Simulation summary

[r2SCAN] Cr4AgZnSe8 in I-4m2: a-axis lattice constant = 7.500 Å, c lattice constant = 10.61 Å
[PBEsol] La₂ScPt₄Al₃ in C222, orthorhombic: a-axis lattice constant = 6.082 Å, unit-cell parameter b = 6.087 Å, c lattice constant = 10.68 Å
[r2SCAN] AlBN₂ in R3m, rhombohedral: a-axis lattice constant = 2.853 Å, c lattice constant = 13.97 Å
[r2SCAN] MgPbSnS3 in P3m1: a-axis lattice constant = 3.989 Å, c lattice constant = 20.00 Å
[r2SCAN] Ag₂Ga₂SeTe₃ in C2, monoclinic: a-axis lattice constant = 13.29 Å, unit-cell parameter b = 6.314 Å, c lattice constant = 6.234 Å, ρ = 5.821 g cm⁻³, average nearest-neighbour interatomic distance = 2.574 Å, β (conventional cell) = 117.0 degrees
[HSE06] CsLi2H3O3 in P21/m, K substituting for Cs, 1 in 4: a-axis lattice constant = 6.252 Å, unit-cell parameter b = 5.264 Å, c lattice constant = 6.350 Å, avg. dopant–NN distance (28 neighbors) = 3.219 Å, relative change in mean atomic volume = -4.665 %
[r2SCAN] Al₄GaP₃As₂ in Cm, monoclinic: a-axis lattice constant = 20.40 Å, unit-cell parameter b = 3.930 Å, c lattice constant = 5.549 Å
[r2SCAN] Ba₂Mn₂As₂O in C2/m, monoclinic: a-axis lattice constant = 12.04 Å, unit-cell parameter b = 4.200 Å, c lattice constant = 7.530 Å